Calculated properties

| compound | space group | theory | mean distance from the Ge site to its 4 nearest neighbours [Å] |
|---|---|---|---|
| LaGe₂TaO₆ | C2/m, No. 12 | DFT-PBEsol | 2.165 |
| Zn4GeS6 | Cc | DFT-PBEsol | 2.172 |
| ordered Ge₀.₂₅Si₀.₇₅ | P2/m, No. 10 | DFT-r2SCAN | 2.406 |
| Cu₂GeO₂ | C2/c, No. 15 | DFT-PBEsol | 2.076 |
| TiGe2O6 | C2 | DFT-PBEsol | 1.753 |